Calculated properties

According to rVV10, a two-dimensional crystal of orthorhombic GeSeTe [Pmm2] (number of layers: 5) has a cleavage energy of 0.49 J m-2.
According to LDA, a two-dimensional crystal of monoclinic TiSnSe4 [P2/c] (number of layers: 2) has a cleavage energy of 0.24 J m-2.
At the HSE06+D3 level, a two-dimensional crystal of monoclinic ScSb3Se4Te2 [Pm] (1L) shows a cleavage energy of 0.27 J m-2.
At the rVV10 level, a two-dimensional crystal of monoclinic MnGeCl4 [C2/m] (number of layers: 2) shows a cleavage energy of 0.26 J m-2.
At the r2SCAN+rVV10 level, a two-dimensional crystal of rhombohedral cobaltic chloride (CoCl3) [R-3] (number of layers: 3) shows a cleavage energy of 0.25 J m-2.
According to HSE06+D3, a two-dimensional crystal of rhombohedral Sc2CF2 [R-3m] (number of layers: 3) has a cleavage energy of 0.27 J m-2.
At the rVV10 level, a two-dimensional crystal of monoclinic AuTlBr4 [C2/m] (number of layers: 4) shows a cleavage energy of 0.30 J m-2.
At the rev-vdW-DF2 level, a two-dimensional crystal of trigonal tin(IV) oxide (SnO2) [P-3m1] (number of layers: 2) shows a cleavage energy of 0.27 J m-2.
At the HSE06+D3 level, a two-dimensional crystal of rhombohedral In2TeS [R3m] (number of layers: 3) shows a cleavage energy of 0.20 J m-2.
At the HSE06+D3 level, a sheet of HgTeCl [P-1] (3 layers) shows a cleavage energy of 0.31 J m-2.
At the r2SCAN+D3(BJ) level, a two-dimensional crystal of monoclinic HfSn4S9Se [Cm] (number of layers: 2) shows a cleavage energy of 0.31 J m-2.
At the MACE-MPA-0+D3(BJ) (machine-learned potential) level, a two-dimensional crystal of tetragonal phosphonium bromide (PH4Br) [P4/nmm] (number of layers: 2) shows a cleavage energy of 0.99 J m-2.
At the SevenNet-0+D3(BJ) (machine-learned potential) level, a sheet of CuF3 [C2/m] (2 layers) shows a cleavage energy of 0.10 J m-2.
At the r2SCAN+rVV10 level, a sheet of CaPb2Br6 [C2/m] (1 layer) shows a cleavage energy of 0.21 J m-2.
At the r2SCAN+rVV10 level, a sheet of AlCl3 [R-3] (4 layers) shows a cleavage energy of 0.21 J m-2.
At the HSE06+D3 level, a sheet of TeAsI [P21/m] (2 layers) shows a cleavage energy of 0.19 J m-2.